DFT results

- tungsten (110) after deposition of 7.1 Cl per nm² onto the bare surface, one impact of a neutral 25 eV Ar atom, normal incidence, impact parameter 1.48 Å to Cl (1.9 Å above the top) and 0.57 Å to W (at the top), slab at 0 K, at the instant of peak force on the projectile: PBEsol on r²SCAN geometries (remark: not checked against measurements; one trajectory, not a mean) system potential energy measured from that of the unperturbed target and the free projectile 11.07 eV
- Si(100)-(2×1), with one H on each dimer atom, one impact of a neutral 50 eV Ar atom, incident along the normal, aimed at a point 0.1 Å from the middle of the widest gap between the top atoms, on a line that passes 1.91 Å from Si 1.2 Å below the top and 0.15 Å from Si 2.5 Å below the top, slab at 0 K, at the moment of the greatest force on the projectile: RPBE on r²SCAN geometries (remark: not checked against measurements; one trajectory, not a mean) system potential energy measured from that of the unperturbed target and the free projectile 24.89 eV
- GaN(0001), with three Cl for every four top Ga atoms, one impact of a neutral 25 eV Xe atom, incident along the normal, on a line that passes 1.42 Å from Cl 1.8 Å above the top and 0.16 Å from Ga 0.1 Å below the top, slab at 0 K, at the moment of the greatest force on the projectile: r2SCAN (remark: not checked against measurements; one trajectory, not a mean) system potential energy measured from that of the unperturbed target and the free projectile 11.08 eV
- amorphous Si<sub>3</sub>N<sub>4</sub> bearing fluorine and NH in a rearranged geometry, one impact of a neutral 15 eV Ar atom, normal incidence, impact parameter 1.77 Å to H (0.7 Å above the top) and 1.30 Å to N (at the top), slab at 0 K, at the instant of peak force on the projectile: r2SCAN (remark: not checked against measurements; one trajectory, not a mean; a learned potential made the glass) system potential energy measured from that of the unperturbed target and the free projectile 7.89 eV
- free h-BN monolayer in vacuum, one impact of a neutral 50 eV Ar atom, incident at 30° from the normal, on a line that passes 1.61 Å from B at the top and 0.39 Å from N at the top, slab at 0 K, at the moment of the greatest force on the projectile: RPBE on r²SCAN geometries (remark: not checked against measurements; one trajectory, not a mean) system potential energy measured from that of the unperturbed target and the free projectile 16.68 eV
- fluorinated monoclinic HfO<sub>2</sub> (-111) with 18.3 fluorine atoms per square nanometre, after 4.6 replacements per square nanometre of an O atom by 2 fluorine atoms, one impact of a neutral 50 eV Ar atom, 0° incidence, aim 0.1 Å from the highest Hf atom, line of flight 1.35 Å from F at +1.2 Å and 1.67 Å from F at +1.0 Å relative to the top, T<sub>slab</sub> = 0 K, at the peak of the force on the projectile: r²SCAN+rVV10 on r²SCAN geometries (remark: not checked against measurements; one trajectory, not a mean) system potential energy measured from that of the unperturbed target and the free projectile 33.87 eV
- single MoS<sub>2</sub> sheet, one impact of a neutral 25 eV Ar atom, incidence 0° from the normal, target 0.1 Å from the outermost atom, S, straight path 0.10 Å from S at the top and 1.73 Å from Mo located 1.6 Å below the top, T<sub>slab</sub> = 0 K, at the projectile's maximum-force instant: r²SCAN+rVV10 on r²SCAN geometries (remark: not checked against measurements; one trajectory, not a mean) system potential energy measured from that of the unperturbed target and the free projectile 12.31 eV
- H-saturated 4H-SiC(0001) in which each topmost Si carries one H, one impact of a neutral 25 eV Ar atom, θ = 0°, impact point 0.1 Å from the uppermost Si atom, impact parameter 0.10 Å to an H at +1.5 Å and 0.10 Å to an Si at 0 Å relative to the top, T<sub>s</sub> = 0 K, at the instant of maximum projectile force: r²SCAN+rVV10 on r²SCAN geometries (remark: not checked against measurements; one trajectory, not a mean) system potential energy measured from that of the unperturbed target and the free projectile 7.95 eV
- non-crystalline SiO<sub>2</sub> with Si-CH<sub>3</sub> groups at 4.1 per nm², one impact of a neutral 35 eV Ar atom, incident along the normal, on a line that passes 0.98 Å from H 1.2 Å above the top and 1.54 Å from H 1.4 Å above the top, slab at 0 K, at the moment of the greatest force on the projectile: RPBE on r²SCAN geometries (remark: not checked against measurements; one trajectory, not a mean; a learned potential made the glass) system potential energy measured from that of the unperturbed target and the free projectile 11.70 eV
- bare Pt(111) surface, one impact of a neutral 4 eV Xe atom, incidence angle 45° from the surface normal, impact parameters 0.89 and 1.11 Å to two top-layer Pt atoms, slab at 0 K, at peak force on the projectile: r2SCAN (remark: not checked against measurements; one trajectory, not a mean) system potential energy measured from that of the unperturbed target and the free projectile 1.94 eV
- bare germanium (100) with p(2×2) dimer buckling, one impact of a neutral 50 eV Ar atom, incident at 0° to the surface normal, trajectory 0.78 Å and 1.28 Å from two Ge atoms at depths of 3.0 Å and 4.4 Å below the top respectively, 0 K slab, snapshot at peak projectile force: r²SCAN+rVV10 on r²SCAN geometries (remark: not checked against measurements; one trajectory, not a mean) system potential energy measured from that of the unperturbed target and the free projectile 23.80 eV
- p(2×1)-O/Mo(110) with O at 0.5 ML in 3-fold hollow sites, one impact of a neutral 50 eV Ar atom, incident at 55° from the normal, on a line that passes 1.28 Å from O 1.1 Å above the top and 1.56 Å from Mo at the top, slab at 0 K, at the moment of the greatest force on the projectile: RPBE on r²SCAN geometries (remark: not checked against measurements; one trajectory, not a mean) system potential energy measured from that of the unperturbed target and the free projectile 12.79 eV
- single WS<sub>2</sub> sheet, one impact of a neutral 15 eV Ar atom, incidence 0° from the normal, target 0.1 Å from the outermost atom, S, straight path 0.10 Å from S at the top and 1.73 Å from W located 1.6 Å below the top, T<sub>slab</sub> = 0 K, at the projectile's maximum-force instant: r²SCAN+rVV10 on r²SCAN geometries (remark: not checked against measurements; one trajectory, not a mean) system potential energy measured from that of the unperturbed target and the free projectile 7.61 eV
- uncovered amorphous Al<sub>2</sub>O<sub>3</sub> surface, one impact of a neutral 15 eV Ar atom, incident along the normal, aimed at a point 0.1 Å from the highest Al atom, on a line that passes 0.10 Å from Al 0.5 Å below the top and 1.69 Å from O at the top, slab at 0 K, at the moment of the greatest force on the projectile: r2SCAN (remark: not checked against measurements; one trajectory, not a mean; a learned potential made the glass) system potential energy measured from that of the unperturbed target and the free projectile 8.42 eV
- substrate-free graphene, one impact of a neutral 5 eV Cl atom, θ = 0°, trajectory passing 1.10 Å from one outermost C and 1.11 Å from a second outermost C, substrate at 0 K, snapshot at the projectile's peak force: r2SCAN (remark: not checked against measurements; one trajectory, not a mean) system potential energy measured from that of the unperturbed target and the free projectile 3.12 eV
- bare amorphous InGaZnO4, one impact of a neutral 15 eV Ar atom, incident along the normal, aimed at a point 0.1 Å from the highest In atom, on a line that passes 1.69 Å from O at the top and 0.10 Å from In 1.2 Å below the top, slab at 0 K, at the moment of the greatest force on the projectile: PBEsol on r²SCAN geometries (remark: not checked against measurements; one trajectory, not a mean; a learned potential made the glass) system potential energy measured from that of the unperturbed target and the free projectile 10.21 eV
- (100) face of Si<sub>0.5</sub>Ge<sub>0.5</sub> with a dimer reconstruction of 2×1 periodicity and one chemisorbed hydrogen per dimer atom, one impact of a neutral 25 eV Ar atom, normal incidence, impact parameter 0.67 Å to H (1.4 Å above the top) and 1.18 Å to Ge (at the top), slab at 0 K, at the instant of peak force on the projectile: HSE06 on r²SCAN geometries (remark: not checked against measurements; one trajectory, not a mean) system potential energy measured from that of the unperturbed target and the free projectile 9.89 eV